Simulation summary

Crystal  System  Method  Remark  Result
F on O's site in amorphous In-Zn oxide (In:Zn = 1:1)  charge +1, as a fluoride ion, with F bonded to In at 2.17 Å, In at 2.27 Å, In at 2.31 Å, In at 2.34 Å  DFT-r2SCAN  a learned potential made the glass  highest harmonic wavenumber of the defect's atoms, with the host held 372 cm-1; Bader charge of that F -0.80 e
isolated neutral Ni–As atom pair  lowest electronic state found, head-on collision, vs. center-of-mass energy  scalar-relativistic LDA  not checked against measurements  distance of closest approach (at 1000 eV) 0.561 Å; distance of closest approach (at 3000 eV) 0.392 Å
the reaction PF2* → PF* + F* on Ru(0001)  -  rev-vdW-DF2  not checked against measurements  reaction energy (each species adsorbed separately) -0.20 eV
amorphous InGaZnO<sub>4</sub>  O atom (bonded to 2 In and 2 Ga; 2.80 Å from the defect) at an O vacancy holding one H (charge -1; as H on metal; the missing O was bonded to 2 Ga and 1 Zn; nearest metals In at 2.0 Å, In at 2.1 Å, In at 2.4 Å, Ga at 2.8 Å and Ga at 3.5 Å)  HSE06 on r²SCAN geometries  such values missed their lab check; a learned potential made the glass; it may ionize in a larger cell; metals trap two of the electrons, and in HSE06 such forms are almost never as stable as charge +1  quadrupole coupling C_Q of ¹⁷O -2.06 MHz
dissociative (e,2e) reaction of gas-phase SbOCl leading to neutral SbCl and the O⁺ ion  -  ωB97M-V//ωB97X-D3(BJ)  not checked against measurements  thermochemical threshold energy at 0 K 18.13 eV
gaseous SF2  name: sulfur difluoride  B2GP-PLYP-D3(BJ)//ωB97X-D3(BJ)  -  adiabatic ionization energy 9.94 eV; adiabatic electron affinity 1.59 eV
amorphous TiO2 with 4.1 OH per nm²  reaction [C5H5N]H* + Hf(NMe2)4 → [C5H5N]Hf(NMe2)3* + HNMe2 (Hf(NMe2)4 = tetrakis(dimethylamido)hafnium) at a full inhibitor layer of pyridine (bound by pyridine + H* → C5H6N*; 1.4 per nm²), 1.46 nm² cell, gas at 10 Pa  transition-state theory on optB88-vdW//r²SCAN+rVV10  not checked against measurements; a lower path may exist; from a constrained structure, not a true saddle; one patch of a glass that a learned potential made; the reference layer relaxed to a lower form; the top may be a constrained point on the way into the layer; with estimated vibrations  log10 of the net rate per site in s⁻¹, ignoring competing reactions (150 °C) 2.4; log10 of the net rate per site in s⁻¹, ignoring competing reactions (250 °C) 3.5; log10 of the net rate per site in s⁻¹, ignoring competing reactions (350 °C) 2.6
an extra Al atom in amorphous CaMgSi2O6  charge 0, mean over cells  PBEsol on r²SCAN geometries  not checked against measurements; a learned potential made the glass; charge or spin leaves the guest in some cells; a lower path may be missing  barrier to migrate 10 Å from its lowest site 3.39 eV
GaN  Hf<sub>Ga</sub>, q = +1  DFT-r2SCAN  such values missed their lab check, which had only other elements  initial-state Ga 2p binding-energy shift from the perfect crystal (mean over 9 atoms 3.2 Å from the defect's centre) 0.48 eV; initial-state Ga 2p binding-energy shift from the perfect crystal (mean over 3 atoms 3.3 Å from the defect's centre) 0.49 eV
Ni-site Cl at the [1-10] symmetric tilt Σ3 (111) grain boundary in CsCl-type NiAl  solute concentration at the boundary of 1 atom/0.57 nm²  RPBE  not checked against measurements  segregation energy from a substitutional site in bulk NiAl (negative if bound) (most stable site) -1.40 eV
Si<sub>4</sub>O<sub>5</sub>N<sub>2</sub>/Si(001)  Si dangling bond (backed by three Si, a model of the Pb1 centre) near the interface, 1.0 Å into the Si from interface 2, total charge 0, reaction: among the atoms of Si-F + H2O, a step that breaks Si-F and Si-O and forms Si-O and Si-F  DFT-r2SCAN  one path at one site in one model; a more direct path may be much lower; not checked against measurements  energy of the transition state relative to the neutral passivated site alone and H2O in the gas 2.15 eV
perovskite SrTiO3 with 4 Zr for Ti in 8 formula units  one quasi-random cell, stress-free, space group Cc, pseudocubic axes a ≤ b ≤ c  DFT (LDA)  not checked against measurements; omits the quantum motion that keeps real SrTiO3 non-polar; includes local shifts around the defects  mean polar displacement of Ti along a 0.048 Å; mean polar displacement of Ti along b 0.079 Å; mean polar displacement of Ti along c 0.079 Å